Task: estimate the DFT-PBEsol result for F diffusion along the Σ11 (332)[1-10] symmetric tilt grain boundary in bcc W (remark: the same calculation in r2SCAN missed its lab check).
Answer: energy of substitutional F relative to the lowest-energy F configuration there 0.89 eV and interstitial fluorine energy relative to the most stable fluorine state there 0.00 eV

Q: What does DFT-PBEsol give for F diffusion in fcc Rh along the Σ3 (112) symmetric tilt grain boundary with tilt axis [1-10] (remark: the same calculation in r2SCAN missed its lab check)?
A: The energy of substitutional F relative to the lowest-energy F configuration there is 0.00 eV, the energy of the F_Rh–V_Rh pair relative to the most stable F state there is 1.02 eV and the interstitial fluorine energy relative to the most stable fluorine state there is 0.41 eV.